According to r2SCAN+rVV10, a single C adatom on bare GaAs(110) (remark: this method missed its lab check on barriers; the adatom is metastable, as it's lower once it enters or rearranges the surface; it may sink or react before it hops; assumes that the spin changes freely along the path) has a hopping diffusion barrier in the easiest direction of 0.935 eV and a hopping diffusion barrier in the second easiest direction of 2.084 eV.

According to DFT-PBEsol, a single Zr adatom on Pt(111) (remark: the same calculation in r2SCAN+rVV10 missed its lab check on barriers) has a hopping diffusion barrier in the easiest direction of 0.209 eV.

At the r2SCAN+rVV10 level, an individual P atom on an uncovered ZrN(100) substrate (remark: this method missed its lab check on barriers; the program warned about an electronic state) shows a hopping diffusion barrier in the easiest direction of 1.328 eV.

According to r2SCAN+rVV10, a lone sulfur adatom on otherwise adsorbate-free β-Si₃N₄(0001) (remark: this method missed its lab check on barriers; the adatom is metastable, as it's lower once it enters or rearranges the surface; it may sink or react before it hops; the surface is metastable, as it has a lower form) has a hopping diffusion barrier in the easiest direction of 1.436 eV.

At the r2SCAN+rVV10 in VASP level, a lone Sb adatom on pristine Si(100) (asymmetric dimers, p(2×2) periodicity) (remark: this method missed its lab check on barriers; the adatom is metastable, as it's lower once it enters or rearranges the surface; may depend on the cell and k-mesh) shows a hopping diffusion barrier in the easiest direction of 0.455 eV.

At the RPBE level, a single C adatom on Mo(100) (remark: the same calculation in r2SCAN+rVV10 missed its lab check on barriers; probably depends on the cell's size) shows a hopping diffusion barrier in the easiest direction of 1.720 eV and a hopping diffusion barrier in the second easiest direction of 1.735 eV.

At the r2SCAN+rVV10 level, one Hf adatom on a θ-TaN(0001) slab whose next N layer is wholly NH (remark: this method missed its lab check on barriers; it has partly or wholly broken a bond of the surface; the program warned about an electronic state; the slab's magnetism may be an artefact; an idealized termination) shows a hopping diffusion barrier in the easiest direction of 1.783 eV.

According to DFT-PBEsol, an isolated gold adatom on the (111) surface of aluminum subjected to 1.5% tensile biaxial strain (remark: not checked against measurements) has a hopping diffusion barrier in the easiest direction of 0.087 eV and a barrier for exchange with a surface atom of 0.458 eV.

At the RPBE level, a single Pt adatom on Ru(0001) under 1.5% of biaxial tension (remark: not checked against measurements) shows a hopping diffusion barrier in the easiest direction of 0.297 eV.

At the RPBE level, a single Ti adatom on Cu(100) under 1.5% of biaxial compression (remark: not checked against measurements) shows a hopping diffusion barrier in the easiest direction of 0.429 eV.

At the r2SCAN+rVV10 level, a single Ge adatom on bare RuAl(110) (remark: this method missed its lab check on barriers; the program warned about an electronic state; the slab's magnetism may be an artefact) shows a hopping diffusion barrier in the easiest direction of 1.069 eV.

According to r2SCAN+rVV10, an isolated In atom on TiN(111) capped with a complete layer of O on the lattice sites of the next N layer (remark: this method missed its lab check on barriers; an idealized termination) has a hopping diffusion barrier in the easiest direction of 0.056 eV.

According to r2SCAN+rVV10, a single S adatom on bare TiC(100) (remark: this method missed its lab check on barriers) has a hopping diffusion barrier in the easiest direction of 0.822 eV.

According to RPBE, a single Pd adatom on Rh(110) (remark: the same calculation in r2SCAN+rVV10 missed its lab check on barriers) has a hopping diffusion barrier in the easiest direction of 0.506 eV, a hopping diffusion barrier in the second easiest direction of 1.084 eV and a barrier for exchange with a surface atom of 0.967 eV.

At the DFT-PBEsol level, a single Ni adatom on Ta(110) under 3% of biaxial tension (remark: not checked against measurements) shows a hopping diffusion barrier in the easiest direction of 0.549 eV.

According to r2SCAN+rVV10, an isolated Ni adatom on V(110) (remark: this method missed its lab check on barriers; the slab's magnetism may be an artefact) has a hopping diffusion barrier in the easiest direction of 0.322 eV.

According to r2SCAN+rVV10, an individual In adatom on a bare (-111)-oriented monoclinic ZrO₂ substrate (remark: this method missed its lab check on barriers) has a hopping diffusion barrier in the easiest direction of 0.376 eV and a hopping diffusion barrier in the second easiest direction of 0.456 eV.

At the RPBE level, an isolated Y adatom on Pd(100) (remark: the same calculation in r2SCAN+rVV10 missed its lab check on barriers; the program warned about an electronic state; the slab's magnetism may be an artefact) shows a hopping diffusion barrier in the easiest direction of 0.660 eV and a barrier for exchange with a surface atom of 0.710 eV.

At the DFT-PBEsol level, an isolated Au adatom on Os(0001) (remark: the same calculation in r2SCAN+rVV10 missed its lab check on barriers) shows a hopping diffusion barrier in the easiest direction of 0.138 eV.

At the HSE06//r2SCAN+rVV10 level, a single Sb atom on pristine α-Al₂O₃(0001) (remark: the same calculation in r2SCAN+rVV10 missed its lab check on barriers) shows a hopping diffusion barrier in the easiest direction of 0.571 eV.

At the r2SCAN+rVV10 level, a single H adatom on monolayer 1T-PtS2 (remark: this method missed its lab check on barriers) shows a hopping diffusion barrier in the easiest direction of 0.732 eV.

At the DFT-PBEsol level, an isolated Mg adatom on W(211) (remark: the same calculation in r2SCAN+rVV10 missed its lab check on barriers) shows a hopping diffusion barrier in the easiest direction of 0.249 eV and a hopping diffusion barrier in the second easiest direction of 1.123 eV.

At the RPBE level, an isolated Ag adatom on Nb(100) (remark: the same calculation in r2SCAN+rVV10 missed its lab check on barriers) shows a hopping diffusion barrier in the easiest direction of 0.390 eV.

At the r2SCAN+rVV10 level, an isolated Ni adatom on Fe(100) (remark: this method missed its lab check on barriers) shows a hopping diffusion barrier in the easiest direction of 1.025 eV and a barrier for exchange with a surface atom of 0.937 eV.